Simulation summary

formula; system; method; remark; result
(0001) face of beta-Si3N4 carrying 6.0 NH2 and 6.0 NH groups per square nanometer; etch step (*N)2(*NH)Si(OH) + H2O(g) + H2O(g) → (*N)(*NH)Si(OH)2 + *NH + H2O(g) (H2O breaking the Si-N back bond (to *N), with a second H2O as the proton's relay), supercell cross-section 1.50 nm²; transition-state theory on HSE06-D3(BJ)//r2SCAN+rVV10 with a ωB97M-V cluster correction; "r2SCAN+rVV10 missed its lab check on barriers; a lower path may exist"; "log10 of the rate constant in s⁻¹ for reaction from the adsorbed state at 25 °C -24.4; log10 of the rate constant in s⁻¹ for reaction from the adsorbed state at 250 °C -9.0; log10 of the rate constant in s⁻¹ for reaction from the adsorbed state at 600 °C -0.8"
hydroxylated monoclinic HfO2(-111), with 2.3 terminal OH and 2.3 bridging OH per nm²; reaction OH* + N2H4 → NHNH2* + H2O (surface group's replacement), 1.31 nm² cell; transition-state theory on r2SCAN+rVV10; "not checked against measurements; the barrier may be largely the molecule's release from another site; the products lie above the transition state"; "log10 of the rate constant (s⁻¹) for reaction from the adsorbed state at 100 °C 1.9; log10 of the rate constant (s⁻¹) for reaction from the adsorbed state at 200 °C 4.1; log10 of the rate constant (s⁻¹) for reaction from the adsorbed state at 300 °C 5.6; log10 of the rate constant (s⁻¹) for reaction from the adsorbed state at 400 °C 6.6"